{"formula": "orthorhombic PdN2Se", "sg": "#63", "xc": "HSE06", "calculated electronic band gap [eV]": 0.00}